SiHCl3 adsorbate on a C54-type TiSi2(111) slab with Si termination and 4.4 preadsorbed CH3CH(CH3)O per nm², supercell area of 1.36 nm² | RPBE//rev-vdW-DF2 (remark: the same calculation in rev-vdW-DF2 missed its lab check on clean surfaces; the surface itself rearranges; the layer rearranges into a lower form than its reference; the search may have missed a lower arrangement of the layer) | E_ads (negative if bound): 0.14 eV
bare Cu(111), band of the symmetric Mo-C stretch of C bonded to Mo and O (mixed with the skeletal bend at C bonded to Mo and O; one mode per cell) at the reacting site after the step Mo(CO)6 → Mo(CO)5* + CO*, 0.9 nm² cell | r2SCAN+rVV10 (remark: not checked against measurements; the product may have lower forms) | absolute IR intensity A per cell (E-field perpendicular to the surface): 2.1 km/mol
wurtzite gallium(III) nitride [P63mc], S_N–Va_Ga complex, charge +1, spin 3/2, about C3v symmetry, nucleus: Ga with 3 N at 1.92 to 1.93 Å and 1 S at 2.29 Å, 3.32 Å from the atom with the most spin, mean of 3 alike | PBEsol on HSE06 geometries (remark: the ground state is unsure) | nuclear quadrupole coupling constant (NQCC) of gallium-69: 30.3 MHz | net spin within the atom's Voronoi cell: 0.010 electrons
reaction Ir(C2H4)2(acac)* → Ir(C2H4)(acac)* + C2H4* on Ir(211) precovered with 7.7 CO per nm², 1.82 nm² cell, acac: acetylacetonate | r2SCAN+rVV10//rev-vdW-DF2 (remark: the same calculation in rev-vdW-DF2 missed its lab check on clean surfaces' barriers; DFT didn't follow the whole path; the clean surface's value is doubtful; it binds differently on the clean surface) | transition-state energy relative to that on the clean surface, both referenced to the gas phase: 3.26 eV
a-GaZnO (Ga:Zn = 5:1), Ga atom (bonded to 5 O; 2.51 Å from the defect) at interstitial H (charge -1; as a hydroxyl; nearest metals Zn at 2.5 Å, Ga at 2.5 Å, Zn at 2.6 Å, Ga at 2.8 Å and Ga at 3.0 Å) | HSE06 on r2SCAN geometries (remark: such values missed their lab check; a learned potential made the glass; metals trap two of the electrons) | quadrupole interaction constant C_Q of the ⁷¹Ga nucleus: 25.1 MHz
a-InGaO (In:Ga = 2:1), In atom (bonded to 5 O; 3.04 Å from the defect) at interstitial H (charge -1; as H on metal; nearest metals In at 1.7 Å, Ga at 2.6 Å, In at 2.8 Å, In at 3.0 Å and In at 3.4 Å) | HSE06 on r2SCAN geometries (remark: such values missed their lab check, which had only other elements; a learned potential made the glass; usually not the lowest form at this charge; includes a lasting rearrangement of the glass) | ¹¹⁵In NMR quadrupolar coupling parameter C_Q: -236 MHz
gas-phase ion-pair formation e⁻ + BMe2(NC4H8) → BMe(NC4H8)⁺ + CH3⁻ + e⁻, ligand: pyrrolidino | B2GP-PLYP-D3(BJ)//ωB97X-D3(BJ) (remark: not checked against measurements) | 0 K thermochemical limit for the reaction: 9.77 eV
non-crystalline In–Ga–Zn oxide with [In]:[Ga]:[Zn] = 3:2:1, Zn atom (neighbours O at 1.95, 1.98, 2.16 and 2.28 Å; H at 1.77 Å; nearest metal In at 3.10 Å; 1.77 Å from the defect) at interstitial H (charge -1; as H on metal; nearest metals Zn at 1.8 Å, In at 1.8 Å, In at 2.7 Å, Zn at 3.3 Å and Zn at 3.3 Å) | r2SCAN ΔSCF (remark: not checked against measurements; a learned potential made the glass; usually not the lowest form at this charge; without the cell's charged background, about 0.2 eV higher per unit of positive charge) | core-electron binding energy shift ΔCEBE of Zn 2p from the Zn mean in the defect-free film: -0.23 eV
As_Se-substituted γ-InSe (R3m) at an As fraction of 2% on the Se site, 3.4×10²⁰ cm⁻³, layered bulk, q = 0 dopants in a periodic supercell, site adjacent to 3 In on the −z side of its layer, cell fixed at the host r2SCAN+rVV10 lattice, dopant site 3m, spin-orbit coupling not included | TASK on r2SCAN+rVV10 geometries (remark: not checked against measurements) | theoretical band gap Eg of the undoped host: 1.487 eV
periclase (magnesia), F_O–Sc_Mg complex, charge 0, spin 1, about Cs symmetry, nucleus: O with 6 Mg at 2.06 to 2.14 Å, 3.62 Å from the atom with the most spin | DD-PBE0 on HSE06 geometries (remark: the ground state is unsure) | ¹⁷O hyperfine coupling (Axx + Ayy + Azz)/3: -51.2 MHz | axial component of the ¹⁷O hyperfine tensor, (A∥ − A_iso)/2: -3.23 MHz | quadrupolar coupling constant χ of oxygen-17: 0.46 MHz | net spin within the atom's Voronoi cell: 0.058 electrons
near-interface V_Si decorated with H at the Si3N4–Si(001) interface, 1.2 Å deep in Si, measured from interface 1 | HSE06 (remark: one site in one model; the passivant doesn't stay bonded at the defect; its rebonding leaves an atom further out short of a bond; its depth differs with its charge; this method missed its lab check) | isotropic 29Si hyperfine splitting constant of the atom bearing the most spin density, in the 0 charge state: -201.6 MHz
HZO [Pc], La_Hf–Y_Zr complex, polar orthorhombic phase, Hf and Zr in alternate (001) planes, charge 0, atom: O with 1 Zr at 2.07 Å, 1 Hf at 2.15 Å, 1 La at 2.27 Å and 1 Y at 2.30 Å, 2.3 Å from the defect | r2SCAN ΔSCF (remark: such values missed their lab check) | O 1s core-level shift relative to the same site in the perfect crystal: -0.41 eV | O 1s core-level shift with respect to the site-averaged pristine bulk value: -0.19 eV | O 1s BE shift due to initial-state effects, relative to the same lattice site in the pristine bulk: -0.44 eV | core-hole screening component of the oxygen 1s XPS chemical shift vs. the same crystallographic site in the defect-free crystal: 0.03 eV
germanium [Fd-3m], ordered alloy with sulfur at a site fraction x = 1/16 on the germanium sublattice, neutral Ge15S supercell, space group R3m, uniaxial tension along [111], all other stress components relaxed | RPBE | true tensile stress at 15% strain: 7.51 GPa | true tensile stress at 17.5% strain: 7.69 GPa | true tensile stress at 18.8% strain: 7.64 GPa | true tensile stress at 20% strain: 7.48 GPa
monoclinic hafnia, Mo_i defect | r2SCAN with HSE06 band edges (remark: a lower state may be missing; less sure for a partly filled d or f shell; the host's gap may be too narrow) | (-2/-1) defect level above the top of the valence band: 5.23 eV | (-2/-1) defect level below the bottom of the conduction band: 0.45 eV
wurtzite zinc(II) oxide [P63mc], Mo_Zn defect, charge +3, spin 1/2, about Cs symmetry, nucleus: Zn with 4 O at 1.95 to 2.09 Å, 3.46 Å from the atom with the most spin, mean of 2 alike | PBEsol on HSE06 geometries (remark: the isotropic part lacks core polarization) | isotropic part of the zinc-67 hyperfine coupling: 16.1 MHz | ⁶⁷Zn anisotropic hyperfine constant b (A∥ = a + 2b): 0.78 MHz
bare β-Si3N4(0001), C atom (bonded to 3 H and C; 4.3 Å above the adsorbate-free surface's top heavy atom; one of 2 alike) of intact adsorbed SiH3(NiPr2), coverage 0.67 per nm² | r2SCAN ΔSCF on r2SCAN+rVV10 geometries (remark: not checked against measurements; the surface is metastable, as it has a lower form; at best metastable, as a reacted form is lower) | ΔEB(C 1s) relative to C coordinated by 3 H and one C in SiH3(NiPr2) gas: 0.91 eV | initial-state contribution to the C 1s core-level shift relative to C bonded to 3 H and C in gas-phase SiH3(NiPr2): 1.81 eV | final-state contribution to the C 1s core-level shift relative to C bonded to 3 H and C in gas-phase SiH3(NiPr2): -0.90 eV
bare TiO2 rutile (110) surface, Ti atom (in Cl3Ti; bonded to 3 Cl, and to 3 O of the surface) of the adsorbed product of the step TiCl4 → TiCl3* + Cl*, adsorbate coverage of 0.87 per nm² | r2SCAN+rVV10 (remark: the product may have lower forms) | d_min(Ti–Cl): 2.18 Å | largest bond length d(Ti–Cl): 2.45 Å | minimum adsorbate–substrate bond length d(Ti–O): 1.88 Å | longest adsorbate–surface Ti–O bond: 2.24 Å | height above the topmost non-hydrogen atom of the adsorbate-free surface: 0.9 Å
gaseous MnEt(CO)5⁺, doublet, cation of: pentacarbonyl(ethyl)manganese | ωB97X-D3(BJ) | net Hirshfeld charge on the Mn atom: 0.04 e | Hirshfeld charge on the ethyl group: 0.17 e | lowest sum of C and O Hirshfeld charges within one carbonyl ligand: 0.13 e | Hirshfeld charge of the most positive CO ligand: 0.19 e | Mn Hirshfeld spin population: 0.55 | Hirshfeld spin pop. on Et: 0.42
InGaZnO4 quenched into the amorphous state at 270 K ps⁻¹, In atom (with a share of the trapped electrons; neighbours O at 2.11, 2.11 and 2.19 Å; nearest metal Ga at 2.62 Å; 1.33 Å from the defect) at an O vacancy with one H 2.7 Å away (charge -1; as H on metal; the missing O was bonded to 1 In, 1 Ga and 1 Zn; the metals nearest to the vacant site are In at 1.3 Å, Ga at 1.6 Å, Zn at 2.7 Å, In at 3.1 Å and Ga at 3.4 Å) | HSE06 ΔSCF on r2SCAN geometries (remark: not checked against measurements; a learned potential made the glass; metals trap two of the electrons, and in HSE06 such forms are almost never as stable as charge +1; without the cell's charged background, about 0.2 eV higher per unit of positive charge) | core-electron binding energy shift ΔCEBE of In 3d from the In mean in the defect-free film: -0.04 eV
non-centrosymmetric orthorhombic Pca21 Hf0.5Zr0.5O2 co-substituted with N on 1.56% of the anion positions and F on 1.56% of the anion positions, σ = 0, Hf16Zr16O62NF SQS (one configuration), homogeneous P reversal through Pbcm, O anions traversing the metal planes | PBEsol (remark: the same calculation in r2SCAN+rVV10 missed its lab check; real films switch at far lower fields) | intrinsic coercive field from the maximum slope of the switching path, forward: 17.3 MV/cm | intrinsic coercive field for backward switching, from the steepest slope of the energy path: 17.4 MV/cm
H interstitial near the amorphous La2O3/amorphous SiO2 interface, d = 4.2 Å from interface 1 into a-SiO2, bonding: 1 O (q = +1), 1 Si (q = -1), EF = VBM of a-La2O3, reference: molecular H2 | HSE06 (remark: one site in one model; not checked against measurements) | E_form(q = 0): 2.26 eV
nitrided SiO2/4H-SiC(11-20), N atom (bonded to 1 H at 1.03 Å and 3 Si at 1.83 to 1.90 Å; bonded to the added H; 0.8 Å into the 4H-SiC from the interface) at interstitial H (charge +1; at the interface) in a stack | HSE06 ΔSCF (remark: atoms' shifts narrowly missed their lab check; one small model of the interface) | N 1s binding energy shift with respect to the same atom without the defect: 2.91 eV
TS geometry for migration of atomic nitrogen into the CoSi(100) surface terminated by both Co and Si, 1.3 N atoms per nm², between the lowest-energy site up to 2.15 Å below the surface and the lowest-energy site 2.15–4.3 Å below it | rev-vdW-DF2 | height of the nitrogen atom over the uppermost atoms of the pristine surface: -2.28 Å | shortest d(N–Si): 1.72 Å | shortest d(N–Co): 1.79 Å | Bader effective charge of N: -1.72 e
O vacancy with added H near the amorphous HfO2/amorphous SiO2 interface, 5.5 Å deep in a-HfO2, measured from interface 1 | HSE06 (remark: one site in one model; the passivant doesn't stay bonded at the defect; this method missed its lab check) | isotropic 177Hf hyperfine splitting constant of the atom bearing the most spin density, in the +2 charge state: 196.7 MHz